First-principles data

| Compound | Symmetry | System | Method | Outer atoms move out from slab middle (H) [Å] |
|---|---|---|---|---|
| C₁₄H₁₃AgBF₄N₅(010) | P-1, #2 | H (out of HF) termination above F, F (out of HF) and H | r²SCAN+rVV10 | 0.04 |